Simulation summary

When Mn-for-Si substitution at the coherent TiSi₂(C54)(001)/O-terminated SiO₂(α-quartz)(0001) interface (one solute atom per 0.59 nm², matched at 1:1 surface cells, rotated by 0.1°, SiO2 strained by -2.9% and -3.4%, with a the shortest axis and c the longest) is calculated with DFT (PBEsol) (remark: the same calculation in r2SCAN missed its lab check; an idealized interface, with no sites tried inside the SiO2; may depend strongly on the coverage; the conductor would break within itself first; the fracture surfaces are metastable; the bare oxygen-rich face may have a lower form), the change in ideal work of separation per segregant atom, Rice-Wang thermodynamic model, segregant on the TiSi₂ fracture surface (negative if embrittling) is -0.53 eV.

When W replacing Ni at the (011) twin boundary in NiSi with the MnP structure (one solute atom per 0.66 nm²) is calculated with RPBE (remark: not checked against measurements), the effect of solute on work of separation, per solute atom, Rice-Wang (positive = cohesion-enhancing, negative = embrittling), ground-state solute site on either fracture surface is 0.09 eV.

When H at the coincidence interface of Cu(111) with N-terminated wurtzite AlN(000-1) (one solute atom per 0.72 nm², matched at 13:9 surface cells, rotated by 13.9°, AlN strained by -2.2% and -2.2%) is calculated with r2SCAN meta-GGA (remark: this method missed its lab check; an idealized interface, with no sites tried inside the AlN; the cell's two interfaces act on each other across the thin layer; the fracture surfaces are metastable; the conductor would break within itself first), the Rice-Wang embrittlement energy per solute atom, signed negative for embrittlers and positive for cohesion enhancers, solute ending up on the Cu fracture surface is 0.34 eV and the work of separation with solute minus that without, per area (solute on the Cu side of the fracture) is 0.08 J m-2.

We ran RPBE on Ru at the Mo(110)/TaN(0001) coincidence interface with Ta-terminated WC-type TaN (one solute atom per 1.05 nm², matched at 15:14 surface cells, rotated by 0.4°, TaN strained by 1.4% and -0.7%) (remark: the same calculation in r2SCAN missed its lab check; an idealized interface, with no sites tried inside the TaN) and found that its change in ideal work of separation per segregant atom, Rice-Wang thermodynamic model, segregant on the TaN fracture surface (negative if embrittling) is -0.51 eV.